With hybrid DFT (HSE06), we obtain for Mo migration by the interstitial mechanism in wurtzite AlN in P63mc (path: the lowest for long-range travel within one plane, charge +2) (remark: the supercell may bias an open shell's anisotropy; not checked against measurements) a lowest principal value of the saddle's elastic dipole less the ground state's orientation average (positive if it expands the crystal) of -6.9 eV, a middle principal value of the saddle's elastic dipole less the ground state's orientation average (positive if it expands the crystal) of 0.6 eV and a highest principal value of the saddle's elastic dipole less the ground state's orientation average (positive if it expands the crystal) of 7.2 eV.

Calculations on F diffusing interstitially in rutile SnO<sub>2</sub> (path: the lowest for long-range travel along one line, charge +1) with hybrid DFT (HSE06) (remark: a rival form or path lies close; not checked against measurements) yield a lowest principal value of the saddle's elastic dipole less the ground state's orientation average (positive if it expands the crystal) of -7.8 eV, a middle principal value of the saddle's elastic dipole less the ground state's orientation average (positive if it expands the crystal) of -0.3 eV and a highest principal value of the saddle's elastic dipole less the ground state's orientation average (positive if it expands the crystal) of 9.6 eV.